Computed values

Within transition-state theory on HSE06-D3(BJ)//r2SCAN+rVV10, the reaction O-Si(nPr)Cl2* + H2O → O-Si(nPr)Cl(OH)* + HCl (co-reactant's ligand exchange; following O-H* + Si(nPr)Cl3 → O-Si(nPr)Cl2* + HCl; the grafted Si is bonded to one O of the surface) on α-cristobalite SiO2(101) with 4.9 single Si-OH groups per nm² (in-plane supercell area 1.63 nm²) (remark: r2SCAN+rVV10 missed its lab check on barriers) is found to have a log10 of the gas-surface reaction rate in s⁻¹ per free site at a reactant gas pressure of 1 Torr and 100 °C of -1.1, a log10 of the gas-surface reaction rate in s⁻¹ per free site at a reactant gas pressure of 1 Torr and 200 °C of -0.6, a log10 of the gas-surface reaction rate in s⁻¹ per free site at a reactant gas pressure of 1 Torr and 300 °C of -0.2, a log10 of the gas-surface reaction rate in s⁻¹ per free site at a reactant gas pressure of 1 Torr and 400 °C of 0.1, a base-10 logarithm of the rate constant (s⁻¹) at 100 °C, with the adsorbed state as the initial state of 2.7 and a base-10 logarithm of the rate constant (s⁻¹) at 200 °C, with the adsorbed state as the initial state of 4.7.
Within transition-state theory on HSE06-D3(BJ)//r2SCAN+rVV10, the reaction GeH4(g) + Cl* → H* + GeH3Cl(g) (exchange with a surface group; the two bonds swap partners) at a surface Si atom on strained Si(001)-2x1:Cl (+3.0% in-plane, negative for compression) (in-plane supercell area 2.51 nm²) (remark: not checked against measurements) is found to have a log10 of the gas-surface reaction rate in s⁻¹ per free site at a reactant gas pressure of 1 Torr and 400 °C of -7.0, a log10 of the gas-surface reaction rate in s⁻¹ per free site at a reactant gas pressure of 1 Torr and 600 °C of -4.6, a log10 of the gas-surface reaction rate in s⁻¹ per free site at a reactant gas pressure of 1 Torr and 800 °C of -3.0 and a log10 of the gas-surface reaction rate in s⁻¹ per free site at a reactant gas pressure of 1 Torr and 1000 °C of -2.0.